cleavage of the Si–Si bond in the Si cluster model Si(OH)3-SiH2SiH3 by aqueous HF2⁻, 3 additional explicit water molecules, 1 M etchant, associative mechanism by ωB97M-V/C-PCM//B3LYP-D4 (remark: this method missed its lab check) → ΔGRC relative to isolated reactants (T = 25 °C) 6.9 kJ mol⁻¹, ΔG of TS1 for Si-F bond formation at 25 °C with respect to the separate reactants 47.5 kJ mol⁻¹, G(adduct intermediate) − G(separated reactants) at 25 °C 23.7 kJ mol⁻¹, G_TS2 − ΣG(isolated reactants) at 25 °C (cleavage of the Si–Si bond and transfer of H) 42.3 kJ mol⁻¹, product-complex free energy at 25 °C, referenced to the free reactants -111.1 kJ mol⁻¹